Simulation summary

HSE06 predicts that the (10-11) surface plane of hcp Al (19.6-Å-thick slab) has a D(E) averaged from about 0.2 eV below to about 0.2 eV above EF of 0.366 states/eV per atom.
r2SCAN predicts that Sr2PtZn [P2_1/m, no. 11] has a D(E) averaged from about 0.2 eV below to about 0.2 eV above EF of 0.515 states/eV per atom.
PBEsol predicts that the (11-20) surface plane of TaVMoC2 [R3m, no. 160] (7.6-Å-thick slab) has a D(E) averaged from about 0.2 eV below to about 0.2 eV above EF of 0.745 states/eV per atom.
HSE06 gives a (10-10) surface slab of Mg5Bi (~8 Å thick ({11-20} of the parent hexagonal lattice), outermost Mg replaced by In) (remark: doubtful) a D(E) averaged from about 0.2 eV below to about 0.2 eV above EF of 0.302 states/eV per atom.
PBEsol predicts that the (100) surface plane of Ir8Co [I4/mmm, no. 139] (12.1-Å-thick slab) has a D(E) averaged from about 0.2 eV below to about 0.2 eV above EF of 1.320 states/eV per atom, a spin polarization around the Fermi energy of -5.25 % and a maximum atom-resolved spin moment of 1.106 μ_B.
v2-sregTM gives the (100) surface plane of LaRuAsO [P4/nmm, no. 129] (8.2-Å-thick slab) a D(E) averaged from about 0.2 eV below to about 0.2 eV above EF of 0.404 states/eV per atom.
r2SCAN gives the (100) surface plane of Au2Ag3 [Fdd2, no. 43] (9.7-Å-thick slab) (remark: doubtful) a D(E) averaged from about 0.2 eV below to about 0.2 eV above EF of 0.240 states/eV per atom.
PBEsol gives the (11-20) surface plane of TiCo2Al2 [R3m, no. 160] (6.9-Å-thick slab) (remark: doubtful: the cells may differ in a second way, such as a distortion that only some of them made, so their differences needn't come from the stated change) a D(E) averaged from about 0.2 eV below to about 0.2 eV above EF of 1.005 states/eV per atom, a spin polarization around the Fermi energy of -17.99 % and a maximum atom-resolved spin moment of 1.158 μ_B.